crystal & space group & case & functional & remark & result \\
\hline
Ta3NbCN3 & Pm & - & PBEsol+DMFT & - & largest lasting moment of a d shell in the paramagnet 0.063 μB; largest instantaneous moment of a d shell 1.604 μB; mass enhancement of the quasiparticles 1.022 \\
V2Sn3S7Se3 & P3m1 & - & PBEsol+DMFT & - & largest lasting moment of a d shell in the paramagnet 1.158 μB; largest instantaneous moment of a d shell 2.028 μB; mass enhancement of the quasiparticles 2.059 \\
NbSn2S2Se4 & P3m1 & - & PBEsol+DMFT & - & largest lasting moment of a d shell in the paramagnet 0.359 μB; largest instantaneous moment of a d shell 1.728 μB; mass enhancement of the quasiparticles 1.258 \\
HfVB4 & Pmma & 2 + 2 superlattice & PBEsol+DMFT & - & largest lasting moment of a d shell in the paramagnet 0.343 μB; largest instantaneous moment of a d shell 1.820 μB; mass enhancement of the quasiparticles 1.297 \\
γ-MoC & P-6m2 & +1% biaxial strain in the (10-10) plane & PBEsol+DMFT & - & largest lasting moment of a d shell in the paramagnet 0.000 μB; largest instantaneous moment of a d shell 1.706 μB; mass enhancement of the quasiparticles 1.061 \\
Nb3Au & P4/mmm & - & PBEsol+DMFT & - & largest lasting moment of a d shell in the paramagnet 0.132 μB; largest instantaneous moment of a d shell 1.762 μB; mass enhancement of the quasiparticles 1.112 \\
ZrNiSi & P-62m & - & PBEsol+DMFT & - & largest lasting moment of a d shell in the paramagnet 0.069 μB; largest instantaneous moment of a d shell 1.028 μB; mass enhancement of the quasiparticles 1.177 \\
MnMo2Al3 & Cmmm & - & PBEsol+DMFT & not the ground state & largest lasting moment of a d shell in the paramagnet 2.535 μB; largest instantaneous moment of a d shell 2.990 μB \\